amorphous SiO₂/largely crystalline HfO₂ stack with an Th–B oxide layer, 75% Th and 25% B by r2SCAN with HSE06's opening (remark: a learned potential made the glass) → computed E_g(slab) 5.113 eV
a-SiO₂/largely crystalline HfO₂ stack with a dipole layer of 50% Be/50% P oxide, 3.6×10¹⁴ cations cm⁻² by r2SCAN with HSE06's opening (remark: a learned potential made the glass; this method failed its lab check) → computed E_g(slab) 4.898 eV
amorphous SiO₂/largely crystalline HfO₂ stack with an Ce–Eu oxide layer, 75% Ce and 25% Eu by r2SCAN with HSE06's opening (remark: a learned potential made the glass; 4f levels left out) → computed E_g(slab) 2.636 eV
amorphous-SiO₂/mostly crystalline HfO₂ interface with an oxide layer of Ce at a dose of 10.9×10¹⁴ cations per cm² by r2SCAN with HSE06's opening (remark: a learned potential made the glass; this method failed its lab check) → computed E_g(slab) 2.596 eV
amorphous SiO₂/largely crystalline HfO₂ stack with an Lu–Ga oxide layer, 75% Lu and 25% Ga by r2SCAN with HSE06's opening (remark: a learned potential made the glass) → computed E_g(slab) 4.945 eV
amorphous SiO2/largely crystalline HfO2 with an oxide layer of 75% W and 25% Lu by r2SCAN with HSE06's opening (remark: a learned potential made the glass) → computed E_g(slab) 3.758 eV
amorphous SiO₂/largely crystalline HfO₂ stack with an Al–V oxide layer, 75% Al and 25% V by r2SCAN with HSE06's opening (remark: a learned potential made the glass) → computed E_g(slab) 3.332 eV
amorphous-SiO₂/mostly crystalline HfO₂ interface with an oxide layer of Li at a dose of 10.9×10¹⁴ cations per cm² by r2SCAN with HSE06's opening (remark: a learned potential made the glass; this method failed its lab check) → computed E_g(slab) 4.949 eV
amorphous SiO₂/largely crystalline HfO₂ stack with an Sr–Y oxide layer, 75% Sr and 25% Y by r2SCAN with HSE06's opening (remark: a learned potential made the glass) → computed E_g(slab) 4.767 eV
amorphous SiO₂/largely crystalline HfO₂ stack with an P–Po oxide layer, 75% P and 25% Po by r2SCAN with HSE06's opening (remark: a learned potential made the glass) → computed E_g(slab) 3.538 eV
amorphous SiO2/largely crystalline HfO2 with an oxide layer of 50% Lu and 50% Nb by r2SCAN with HSE06's opening (remark: a learned potential made the glass) → computed E_g(slab) 4.316 eV
amorphous SiO₂/largely crystalline HfO₂ stack with an Li–Ga oxide layer, 75% Li and 25% Ga by r2SCAN with HSE06's opening (remark: a learned potential made the glass) → computed E_g(slab) 4.951 eV
amorphous SiO₂/largely crystalline HfO₂ stack with an Y–Ta oxide layer, 75% Y and 25% Ta by r2SCAN with HSE06's opening (remark: a learned potential made the glass) → computed E_g(slab) 4.962 eV
amorphous SiO₂/largely crystalline HfO₂ stack with an V–Sc oxide layer, 75% V and 25% Sc by r2SCAN with HSE06's opening (remark: a learned potential made the glass) → computed E_g(slab) 3.061 eV
amorphous SiO2/largely crystalline HfO2 with an oxide layer of 50% Tb and 50% Ti by r2SCAN with HSE06's opening (remark: a learned potential made the glass; 4f levels left out) → computed E_g(slab) 4.400 eV
amorphous SiO₂/largely crystalline HfO₂ stack with an Dy–Na oxide layer, 75% Dy and 25% Na by r2SCAN with HSE06's opening (remark: a learned potential made the glass; 4f levels left out) → computed E_g(slab) 4.831 eV